{"formula": "Al3Hf", "sg": "I4/mmm", "case": "free-standing [100] NW (diameter 1.05 nm), Al3Ti-type (D022), 20 atoms per axial period, composition Al15Hf5", "xc": "PBEsol + non-self-consistent spin-orbit coupling on rescaled r2SCAN geometries", "remark": "partly reconstructed from the ideal cut", "N(E_F) [states/(eV atom)]": 0.594}
{"formula": "SiMe2(NMe2)2 adsorbed on bare hexagonal La2O3(0001)", "case": "non-dissociative adsorption, θ = 0.83 nm⁻²", "xc": "HSE06-D3//r2SCAN+rVV10", "remark": "not checked against measurements", "adsorption energy, negative when adsorption is favourable [eV]": -1.54}
{"formula": "a-In–Ga–Zn–O with cation ratio In:Ga:Zn = 2:1:1", "case": "O atom (bonded to 1 In, 1 Ga and 1 Zn; 3.73 Å from the defect) at an O vacancy (charge +2; the missing O was bonded to 1 In, 2 Ga and 1 Zn; nearest metals Ga at 2.1 Å, Ga at 2.3 Å, In at 2.7 Å, Ga at 3.0 Å and Zn at 3.0 Å)", "xc": "HSE06 on r2SCAN geometries", "remark": "such values missed their lab check; a learned potential made the glass; includes a lasting rearrangement of the glass", "¹⁷O quadrupole coupling C_Q (eQV_zz/h) [MHz]": 5.09}
{"formula": "rutile TiO2", "case": "complex formed by a F-on-O substitution and an Al-on-Ti substitution, charge -1, spin 1/2, about C1 symmetry, nucleus: Ti with 6 O at 1.88 to 2.06 Å, 2.89 Å from the atom with the most spin", "xc": "HSE06", "remark": "hardly checked against measurements for such a metal; the orbital term is left out, and may be large", "A_dip(⁴⁷Ti) (A∥ = A_iso + 2A_dip) [MHz]": 0.91}